Calculations on the (110) CuTaN2 surface in Pna2_1 with r²SCAN yield an ionization energy of 5.32 eV.
With r²SCAN, we obtain for the (010) ZnSiP2 surface in Pna2_1 an ionization energy of 5.74 eV.
Calculations on the (0001) InSe surface in P-3m1 with r²SCAN+rVV10 yield an ionization energy of 5.85 eV.
With r²SCAN, we obtain for the (10-14) PrAlO3 surface in R-3c (remark: 4f levels left out) an ionization energy of 6.60 eV.
With r²SCAN, we obtain for the (101) KSn2I4Br surface in I4/mcm an ionization energy of 6.06 eV.
With r²SCAN+rVV10, we obtain for the (100) facet of ThO(CO3) in Pmma an ionization energy of 6.24 eV.
Calculations on the (01-12) Mg3Sn3O6N2 surface in R-3m with r²SCAN yield an ionization energy of 6.03 eV.
With r²SCAN+rVV10, we obtain for the (100) surface of La2SnS5 in Pbam an ionization energy of 5.92 eV.
Calculations on the (01-12) alpha-AlF3 surface in R-3c with r²SCAN yield an ionization energy of 10.02 eV.
With r²SCAN, we obtain for the (100) Cd3Sb2O6 surface in P-1 an ionization energy of 5.26 eV.
With r²SCAN, we obtain for the (101) BaAcSiO3N surface in Pnma an ionization energy of 3.65 eV.
Calculations on the (10-10) LuAlO3 surface in P6_3/mmc with r²SCAN yield an ionization energy of 5.55 eV.